Task: estimate the r²SCAN result for half-Heusler YPdSb(111) (F-43m) (outermost layer Y, subsurface Pd).
Answer: work function 3.2 eV

Task: estimate the r²SCAN result for orthorhombic BaPdIn$_{2}$(100) (Cmcm) (outermost layer BaPdIn$_{2}$, subsurface BaPdIn$_{2}$).
Answer: work function 3.5 eV

Task: estimate the r²SCAN result for cubic YRh$_{3}$C(100) (Pm-3m) (outermost layer Rh$_{2}$C, subsurface YRh).
Answer: work function 5.3 eV

Task: estimate the r²SCAN result for the (101) surface of CaAu5Zn (I-4m2) (ending in Ca over Au).
Answer: work function 2.8 eV

Q: What does r²SCAN+rVV10 give for hexagonal BaAuAs(0001) (P6$_{3}$/mmc) (outermost layer half a layer of Ba, subsurface AuAs)?
A: The work function is 1.6 eV.

Task: estimate the r²SCAN result for MAX-phase V$_{2}$GaC(0001) (outermost layer V, subsurface C).
Answer: work function 4.8 eV

Task: estimate the r²SCAN result for the (011) surface of TiW (Amm2) (ending in half a plane of Ti over Ti and 2 W).
Answer: work function 3.4 eV

Q: What does r²SCAN give for rhombohedral NiFe$_{5}$O$_{8}$(01-12) (R-3m) (outermost layer Fe$_{2}$O$_{4}$, subsurface Fe)?
A: The work function is 5.2 eV.

Q: What does r²SCAN give for orthorhombic HfFeSi$_{2}$(011) (Immm) (outermost layer Hf, subsurface Si)?
A: The work function is 4.0 eV.

Task: estimate the r²SCAN result for rhombohedral HfRh$_{4}$Al$_{3}$(10-11) (R-3m) (outermost layer Rh, subsurface Al).
Answer: work function 4.2 eV

Q: What does r²SCAN give for the (100) surface of MgRu2Ga2 (P4/mbm) (ending in Mg over Ga)?
A: The work function is 3.4 eV.

Task: estimate the r²SCAN result for the (10-11) surface of PdCrO2 (R-3m) (ending in half a plane of Pd over half a plane of O, half a plane of Cr, half a plane of O and Pd).
Answer: work function 4.8 eV

Task: estimate the r²SCAN result for MgCu2-type SrAl$_{2}$(100) (outermost layer half a layer of Al, subsurface Sr).
Answer: work function 2.9 eV

Q: What does r²SCAN give for the (110) surface of TiRh3 (Pm-3m) (ending in TiRh over 2 Rh)?
A: The work function is 4.2 eV.

Q: What does r²SCAN give for tetragonal SrAuSi$_{3}$(101) (I4mm) (outermost layer half a layer of Si, subsurface Sr)?
A: The work function is 2.7 eV.

Task: estimate the r²SCAN result for the (100) surface of WBe22 (Fd-3m) (ending in 4 Be over 2 Be).
Answer: work function 4.8 eV

Q: What does r²SCAN give for orthorhombic BaCa$_{14}$Mg(001) (Amm2) (outermost layer BaCa$_{2}$Mg, subsurface 4 Ca)?
A: The work function is 2.6 eV.

Task: estimate the r²SCAN+rVV10 result for the (10-1) surface of Ca2Zn2Bi3 (C2/m) (ending in Bi over Zn).
Answer: work function 4.4 eV

Task: estimate the r²SCAN result for hexagonal YPt$_{2}$In(10-10) (P6$_{3}$/mmc) (outermost layer 2 In, subsurface YPt$_{2}$).
Answer: work function 4.0 eV

Q: What does r²SCAN give for the (001) surface of Y2NiPt3Ge4 (P-4m2) (ending in half a plane of Pt over Y)?
A: The work function is 3.8 eV.

Task: estimate the r²SCAN result for orthorhombic HfTi$_{2}$N(100) (Cmmm) (outermost layer HfTi$_{2}$N, subsurface HfTi$_{2}$N).
Answer: work function 4.2 eV

Q: What does r²SCAN give for orthorhombic TaCrP(001) (Pnma) (outermost layer Ta, subsurface P)?
A: The work function is 4.2 eV.

Q: What does r²SCAN give for monoclinic BaMgIn$_{11}$(010) (C2/m) (outermost layer BaMgIn, subsurface 2 In)?
A: The work function is 3.0 eV.

Task: estimate the r²SCAN result for the (110) surface of Hf4NbC4 (I4/m) (ending in HfC over C).
Answer: work function 3.5 eV